Simulation summary

Calculations on the (10-10) surface of TiMoSi (P-62m) (5.9 Å film) with DFT-HSE06 (remark: doubtful: it includes the strain energy of another functional's geometry) yield a surface energy of 2.62 J/m^2. Calculations on neutral W_Nb in NbWO₄ (I4₁md, tetragonal) (36 atoms/cell) with r2SCAN+SOC yield an electronic density of states near the Fermi level (within about 0.4 eV) of 0.313 states/eV per atom. With DFT-PBEsol, we obtain for a neutral O interstitial in Y8CoIn3 (P63mc) (24-atom cell) a calculated highest occupied to lowest unoccupied eigenvalue gap of 0.000 eV. With SCAN+rVV10, we obtain for KGaSe2 (C2/c) an E_f of -1.03 eV atom⁻¹. Calculations on a neutral Cu vacancy (site 1 of 2) in Pd2Cu3 (C2/m) (30-atom cell, Cu-rich) with DFT-PBEsol yield a ΔE_f of 1.37 eV. Calculations on MnFeSi(101̄0) (P6̄2m, hexagonal) (5.5-Å-thick slab) with DFT-HSE06 yield a work function of 4.27 eV. Calculations on NbNiAl2 (P4/mmm) with PET-OMat-S (machine-learned potential) yield an E_f of -0.51 eV atom⁻¹. Calculations on RuIr(001) (Pmma, orthorhombic) (18.8-Å-thick slab) with r2SCAN+rVV10 yield a calculated bandgap of 0.00 eV. With BEEF-vdW, we obtain for WAl₄ (Cm, monoclinic) an electronic density of states near the Fermi level (within about 0.4 eV) of 0.338 states/eV per atom. With r2SCAN+rVV10, we obtain for Cd substituting for Al in ScInAl2N4 (C2/m) (1 in 8) a total magnetization of the cell of 0.996 μ_B and a largest local spin magnetic moment μ_spin of 0.136 μ_B. With DFT-r2SCAN, we obtain for Sn_Sb in Nb₂CSb (R3̄m, rhombohedral) (1-in-13 replacement) an electronic density of states near the Fermi level (within about 0.4 eV) of 0.627 states/eV per atom. Calculations on the (100) surface of NaAcPb2S4 (I4/mmm) (11.8 Å film) with DFT-HSE06 yield a surface energy of 0.27 J/m^2. With LDA (VWN), we obtain for sudovikovite (PtSe₂) an electronic density of states near the Fermi level (within about 0.4 eV) of 0.272 states/eV per atom. With DFT-r2SCAN, we obtain for neutral V_O (6-fold site) in tetragonal perovskite SrNbO₃ (I4/mcm, tetragonal) (40-atom host supercell, chemical potentials taken from the elemental phases) a ΔE_f of 6.47 eV. With r2SCAN-L, we obtain for Sb_Si in SrTiSi₂O₇ (Cmcm, orthorhombic) (1-in-8 replacement) (remark: doubtful) a calculated max. energy gap near E_F of 1.472 eV. With DFT-PBEsol, we obtain for Sc2ZrNiCu2Al2Ga (Amm2) an electronic density of states near the Fermi level (within about 0.4 eV) of 0.571 states/eV per atom, a highest Γ-point phonon frequency of the simulation cell of 313.1 cm-1 and a Sc₂ZrNiCu₂Al₃–Sc₂ZrNiCu₂Ga₃ mixing energy (Amm2 endmembers as reference) of -0.891 meV per atom. With PBEsol0, we obtain for neutral V_O (site 4 of 4) in NaLaNiWO₆ (P2₁/m, monoclinic) (40 atoms/cell) (remark: doubtful) a calculated max. energy gap near E_F of 1.596 eV. With rVV10, we obtain for C substituting for Se in cinnabar-type HgSe (P3221) (1 in 12) a calculated max. energy gap near E_F of 0.409 eV and a calculated highest occupied to lowest unoccupied eigenvalue gap of 0.000 eV. As measured, undoped HgSe (F-43m) has a band gap of 0.0 eV (zero-gap material). With mTASK, we obtain for P_O (4-fold site) in LaSbO₄ (C2/c, monoclinic) (1-in-16 replacement) a total magnetization of the cell of 0.998 μ_B and a largest local spin magnetic moment μ_spin of 0.377 μ_B. Calculations on neutral P_As in InAl₃P₃As (C2, monoclinic) (48-atom host supercell, chemical potentials taken from the elemental phases) with DFT-r2SCAN yield a ΔE_f of -0.27 eV. Calculations on a neutral Ga vacancy (site 2 of 4) in Ga9NAs8 (P31m) (36-atom cell, from the pure elements) with r2SCAN+D4 (remark: doubtful) yield a ΔE_f of 3.13 eV. Calculations on a slab cut parallel to the (110) plane of CoV (thickness ~10 Å, Fe replacing the outermost Co atoms) with DFT-r2SCAN (remark: doubtful) yield an electronic density of states near the Fermi level (within about 0.2 eV) of 0.814 states/eV per atom, a spin polarisation near the Fermi level of 21.28 % and a largest local spin magnetic moment μ_spin of 1.874 μ_B. With TASK, we obtain for CsFeMo2O8 (P-3) (remark: not the ground state) a largest local spin magnetic moment μ_spin of 4.280 μ_B. Calculations on YAl₂InN₄ (P2/m, monoclinic) with DFT-PBEsol yield a mean high-frequency relative permittivity of 7.997 and an orientationally averaged refractive index in the long-wavelength limit of 2.828. With r2SCAN+D3(BJ), we obtain for a sheet of TiMoSe4 (Cm) (2 layers) a mean distance to the closest neighbouring atom of 2.529 angstrom, a z_max − z_min of the atomic positions of 9.658 angstrom and an average layer-to-layer distance of 6.348 angstrom. With DFT-HSE06, we obtain for a neutral Cu vacancy in CuInSn (R-3m) (24-atom cell, from the pure elements) (remark: doubtful: it includes the strain energy of another functional's geometry) a ΔE_f of 0.35 eV. Calculations on WAl3 (C2/m) with DFT-r2SCAN yield an electronic density of states near the Fermi level (within about 0.4 eV) of 0.152 states/eV per atom. With DFT-r2SCAN, we obtain for VSn₂O₆ (C2/m, monoclinic) an E_f of -2.03 eV atom⁻¹. With SOGGA, we obtain for the (101) surface of Ti3CoPd2 (P4/mmm) (10.8 Å film) a net magnetization of 0.00 μB per atom. Calculations on BaTlSb(101̄0) (P6₃mc, hexagonal) (8.4-Å-thick slab) with DFT-HSE06 yield an ionisation energy of 3.28 eV. With vdW-DF-cx, we obtain for Ta₂N (P3̄1m, trigonal) an electronic density of states near the Fermi level (within about 0.4 eV) of 0.378 states/eV per atom. Calculations on S_Te (site 6 of 6) in BiIn₂SbTe₆ (Cm, monoclinic) (1-in-18 replacement) with DFT (LDA) yield a calculated highest occupied to lowest unoccupied eigenvalue gap of 0.018 eV.